With DFT (r2SCAN), we obtain for Li6O2(O2) (space group C2/m) a density of 2.11 g/cc, a ΔE vs. competing phases of 29 meV per atom and a cohesion energy of 3.85 eV per atom. Calculations on Be2B2O5 (space group #121) with at 0 K, r2SCAN yield a largest linear electro-optic coefficient at constant strain of 0.69 pm/V, a clamped n³r along the optimal direction of 2.5 pm/V and a largest clamped electro-optic figure of merit n³r/ε with ε along the field of 0.49 pm/V. With DFT (PBEsol), we obtain for TlTaSe2 (space group #194) a volume of 24 Å³ per atom. With DFT (r2SCAN), we obtain for TlLaSiS4 (space group #4) a ΔE_f of -1.4 eV per atom. Calculations on Au3Tl3As2 (space group #166) with r2SCAN+rVV10 yield a ΔE_f of 0.0 eV per atom. With DFT (r2SCAN), we obtain for Cs2RbBiF6 (space group #14) a modulus of rigidity of 9 GPa and a Young's modulus (Y) of 25 GPa. Calculations on CdIn2 (space group #139) (wavelength: 4000, thickness: 10) with DFT (r2SCAN) yield a CIE 1976 colour parameter b* of 0.00, a CIELAB chroma of 0.00, an integrated solar absorptance A_sol of an optically flat surface of 9 %, a visible light transmittance of a film 10 nm thick of 16 %, a photon-energy span of the hyperbolic band of 0.00 eV and a reflectance difference between polarizations at 4000 nm of 0 points. With DFT (r2SCAN), we obtain for PbHg2F6 (space group I4/mmm) a net magnetic moment μ of 0.0 μB/atom. With DFT (r2SCAN), we obtain for SiAsH (space group #156) a volume of 21 Å³ per atom. Calculations on RbZr4S8 (space group #87) with r2SCAN+rVV10, from the Fermi surface yield a mean plasma energy ħω_p of 1.78 eV. With DFT (r2SCAN), we obtain for La2Ni2Te (space group #187) a volume of 25 Å³ per atom. Calculations on CaY2H4O2 (space group #12) with DFT (r2SCAN) yield a density of 3.65 g/cc and a cohesion energy of 4.67 eV per atom. With DFT (PBE), we obtain for MgNbPt (space group #216) a net magnetic moment μ of 0.0 μB/atom. With r2SCAN+rVV10, we obtain for tantalum oxytrifluoride (space group #44) a volume of 13 Å³ per atom. With DFT (r2SCAN), we obtain for Ag3MoO3F3 (space group #146) a volume of 14 Å³ per atom. With DFT (r2SCAN), we obtain for LiRu2Rh (space group #156) a density of 9.57 g/cc, a cohesion energy of 4.91 eV per atom and a DOS at E_F of 0.74 per eV per atom. With DFT (r2SCAN), we obtain for HfBeZn (space group #187) a ΔE_f of -0.2 eV per atom. Calculations on Tl2PdSiS4 (space group #140) with r2SCAN+rVV10 yield an effective hole mass m_h* along the direction of largest mass of 1.17 m₀, a splitting between the top two valence bands at the VBM of 0.57 eV, an average effective mass of the heavier carrier of 0.55 m₀ and a contrast between the preferred directions of electrons and holes of 17.5. With DFT (r2SCAN), we obtain for ScPd3Ag (space group #65) a density of 9.80 g/cc, a cohesion energy of 4.50 eV per atom and a DOS at E_F of 0.27 per eV per atom. With hybrid DFT (HSE06), we obtain for Li2Hg2GePo5 (space group #5) a calculated E_g of 0.5 eV. With DFT (r2SCAN), we obtain for LaCu3SbS2 (space group #40) a charge-current spin polarization P_j (majority spin positive) of 0.0 %, a lowest plasma frequency ω_p along any direction of 0.89 eV, a largest principal value of the plasma frequency tensor of 3.90 eV, a ρλ figure of merit of 54.1 10⁻¹⁶ Ω m², a ρλ along the best axis of 25.8 10⁻¹⁶ Ω m² and a highest ρλ among the transport axes of 263.4 10⁻¹⁶ Ω m². With DFT (r2SCAN), we obtain for Ac3Te4 (space group #220) a net magnetic moment μ of 0.0 μB/atom. With DFT (r2SCAN), we obtain for ZrRh (space group #63) a density of 8.95 g/cc, a ΔE vs. competing phases of 21 meV per atom, a cohesion energy of 6.42 eV per atom and a DOS at E_F of 0.70 per eV per atom. With QSGW, we obtain for cesium auride (space group #221) a lowest direct quasiparticle bandgap at the QSGW level of 3.34 eV.